| compound | space group | system | functional | remark | result |
|---|---|---|---|---|---|
| (110) cubic Ga$_4$Mo surface | Im-3m, no. 229 | top layer a half layer of Ga, then MoGa$_2$ | r2SCAN | - | surface energy γ 1.30 J m⁻² |
| orthorhombic SSeSn$_2$ | Pmc2$_1$, no. 26 | - | r2SCAN+rVV10 | - | calculated 1L band gap 1.57 eV; calculated smallest direct gap of the isolated layer 1.84 eV; calculated SOC-included band gap E$_g$ of the monolayer 1.45 eV |
| D8m pentatungsten trisilicide | - | dilute P dopant | r2SCAN | it replaces Si | heat of solution ΔH$_{sol}$ at the solubility limit 0.85 eV; ΔV -1.2 Å³ per solute atom |
| orthorhombic Ge$_4$La$_3$Pd$_4$ | Immm, no. 71 | neutral vacancy on the palladium sublattice, under Pd-rich conditions, 4i site with fractional coordinates 0, 0, 0.25 | r2SCAN | - | defect formation enthalpy ΔH$_f$ 1.68 eV |
| Ba4YPt3O12 | C2/m | (010) surface, ending in 2 O over 2 O and Ba4YPt3O4 | r2SCAN | - | surface energy γ 1.22 J m⁻² |
| (100) cubic GaS$_8$V$_4$ surface | F-43m, no. 216 | top layer 4 S, then 2 V | r2SCAN | - | WF 5.04 eV |
| (31-1) monoclinic BaCa$_2$SrTe$_4$ surface | P2/m, no. 10 | top layer SrCaTe2 (out of BaCa2SrTe4), then BaCa2SrTe4 and, on the other side, top layer BaCaTe2 (out of BaCa2SrTe4), then BaCa2SrTe4 | r2SCAN+rVV10 | - | γ$_{avg}$ 0.61 J m⁻²; average of the principal surface stresses (mean of both faces, tension positive) 0.4 N/m |
| Ga2SiSe | I-42d | Mg on Ga's site, in the growth that favours it most | r2SCAN with HSE06 band edges | - | formation energy at the VBM for charge state 0 2.19 eV; formation energy at the VBM for charge state -1 2.55 eV |
| monoclinic ClO$_2$SbZn | P2$_1$/m, no. 11 | - | r2SCAN+rVV10 | - | ΔH$_f$ -1.49 eV/atom |
| rutile tin(IV) oxide | P4$_2$/mnm, no. 136 | complex formed by gallium on the tin site and zinc on the tin site | PBE0 | the host may rearrange around Ga_Sn–Zn_Sn(-1) | association energy (Ga$_{\mathrm{Sn}}$ (q = -1) + Zn$_{\mathrm{Sn}}$ (q = 0) -> (Ga$_{\mathrm{Sn}}$–Zn$_{\mathrm{Sn}}$) (q = -1), positive means attraction) 0.80 eV |
| luzonite-type InGa3P4 | P-43m | (210) surface, ending in half a plane of Ga over P, from the bulk band edges | r2SCAN | - | ionization potential (IP) 5.24 eV |
| Ti3AuAl2 | Cmmm | (131) surface, ending in Ti3AuAl2 over Ti3AuAl2 | r2SCAN | - | surface energy γ 1.74 J m⁻² |
| tetragonal CdMg$_2$Te$_5$Zn$_2$ | I-4m2, no. 119 | hydrogen interstitial defect | r2SCAN+rVV10 with HSE06 band edges | - | transition level ε(1-/1+) measured from the VBM 1.04 eV; transition level ε(1-/1+) measured down from the CBM 1.28 eV |
| monoclinic CaO$_4$TlV | P2$_1$/m, no. 11 | - | r2SCAN+rVV10 | - | calculated minimum direct band gap 4.02 eV; calculated energy gap including spin-orbit interaction 3.77 eV |
| orthorhombic BN$_2$Ti$_4$ | Cmcm, no. 63 | dilute oxygen on the nitrogen site | r2SCAN | - | heat of solution ΔH$_{sol}$ at the solubility limit 0.03 eV; ΔV -0.3 Å³ per solute atom |
| (010) orthorhombic O$_{16}$Sn$_7$Ti surface | Immm, no. 71 | top layer 4 O, then TiSn$_7$O$_8$ | r2SCAN | - | perpendicular relaxation of the outermost oxygen atoms away from the slab's central plane 0.02 Å |